First-principles data

We ran r²SCAN on RhLaAs₂ [Cmcm] and found that its colour CIELAB (L*) is 74, its colour CIELAB (a*) is -1, its colour CIELAB (b*) is 2 and its colour CIELAB (C*) is 2.

We ran r2SCAN+rVV10 on CsK3Tl2Br6 [C2/m] and found that its distance to the next valence band is 0.03 eV.

We ran r²SCAN on YLa₂ [Immm] and found that its volume is 35.6 Å³ per atom.

When RuYH₅ [Immm] is calculated with r²SCAN, the electron effective mass is 0.46 electron masses.

When UCsO₃Br [P2₁/m] is calculated with r2SCAN shifted to the HSE06 gap + spin-orbit coupling, the onset of direct absorption at 1 per μm is 3.14 eV, the calculated onset above band gap is 0.00 eV, the onset of direct absorption at 10 per μm is 3.41 eV, the direct absorption at 589 nm is 0.00 per μm and the efficiency of an ideal solar cell 0.5 μm thick by direct absorption is 3.0 %.

We ran r²SCAN on orthorhombic perovskite HfCaO₃ and found that its bulk over shear modulus is 1.68, its longitudinal sound speed is 6.61 km/s, its transverse sound speed is 3.81 km/s, its mean sound speed is 4.23 km/s, its Debye temperature is 540 K and its minimum lattice thermal conductivity is 1.5 W/(m K).

We ran r²SCAN on ZnZr₂Mg₂ [I4/mmm] and found that its unscreened plasma energy of free electrons is 3.54 eV, its least unscreened plasma energy over polarisations is 1.78 eV, its lowest plasmon is 14.20 eV, its plasmonic quality −ε1/ε2 at 633 nm is 0.13, its sunlight absorbed by an opaque piece is 40 % and its daylight through a 10 nm film is 24 %.

When Y₄SiI₅ [C2/m] is calculated with r2SCAN+rVV10, the mean Bader charge (Y) is 1.62 e, the mean Bader charge (Si) is -2.55 e and the mean Bader charge (I) is -0.79 e.

When Al₃Cu₂Mg₂ [C2/m] is calculated with r²SCAN, the nearest neighbours (Cu–Al) is 2.44 Å and the nearest neighbours (Mg–Cu) is 2.67 Å.

When Ga₅Zn₃Ca₄ [Pm] is calculated with r²SCAN, the elastic constant (C44) is 60.4 GPa, the elastic constant (C55) is 39.6 GPa, the elastic constant (C66) is 35.1 GPa, the elastic constant (C15) is -0.4 GPa, the elastic constant (C25) is -0.2 GPa and the elastic constant (C35) is -0.3 GPa.

When KNaCd2Br6 [R3] is calculated with r2SCAN+rVV10, the mean Bader charge (K) is 0.85 e, the mean Bader charge (Na) is 0.88 e, the mean Bader charge (Cd) is 1.10 e and the mean Bader charge (Br) is -0.66 e.

We ran r2SCAN+rVV10 on InRbTe [Cmcm] and found that its states at the Fermi level is 0.025 per eV per atom.